Computed values

## clean Ru(0001) vs. amorphous SiO2 with 4.1 OH/nm², initial uptake of (1,3-cyclohexadiene)(methylcyclopentadienyl)iridium with no inhibitor, precursor at 10 Pa
transition-state theory on optB88-vdW//r2SCAN+rVV10 (no better than guessing on published processes) results
remark: r2SCAN+rVV10 missed its lab check on sticking probabilities; first steps on ideal surfaces, not a film's selectivity; one patch of a glass that a learned potential made; the limits are for a further step that takes 1 s or no time; the slab has a lower form; this approach missed its lab check on selectivity; uptake on Ru(0001) may be too high
lower bound on log10 of the ratio of uptake rates, Ru(0001) to SiO2, at 150 °C: 0.0
lower bound on log10 of the ratio of uptake rates, Ru(0001) to SiO2, at 250 °C: 1.8
lower bound on log10 of the ratio of uptake rates, Ru(0001) to SiO2, at 350 °C: 2.5
upper bound of log_10(r_Ru(0001)/r_SiO2), r = uptake rate, at 150 °C: 2.9
upper bound of log_10(r_Ru(0001)/r_SiO2), r = uptake rate, at 250 °C: 6.0
upper bound of log_10(r_Ru(0001)/r_SiO2), r = uptake rate, at 350 °C: 7.6